Computed values

We ran a photovoltaic cell's simulation (drift-diffusion, with HSE06's gap and AMSET on r²SCAN's bands) on TeS7 [P21] (light: 450, lifetime: 1, gap: HSE06, bands: semilocal) and found that its cell efficiency under the laser at 450 nm is 57.7 %, its open-circuit voltage under the laser at 450 nm is 1.97 V, its short-circuit current per watt under the laser at 450 nm is 351 mA/W and its fill factor under the laser at 450 nm is 84 %.
When Mg2ZnTe3 [Cmc21] (light: 450, lifetime: 1, gap: HSE06, bands: semilocal) is calculated with a photovoltaic cell's simulation (drift-diffusion, with HSE06's gap and AMSET on r²SCAN's bands), the cell efficiency under the laser at 450 nm is 57.2 %, the open-circuit voltage under the laser at 450 nm is 2.22 V, the short-circuit current per watt under the laser at 450 nm is 309 mA/W and the fill factor under the laser at 450 nm is 83 %.